| Compound | Symmetry | Theory | C11 [GPa] | C12 [GPa] | C13 [GPa] | C33 [GPa] | C44 [GPa] |
|---|---|---|---|---|---|---|---|
| scandium monotelluride | P-6m2 | r2SCAN+rVV10 | 110 | 38.3 | 40.4 | 167 | 55.7 |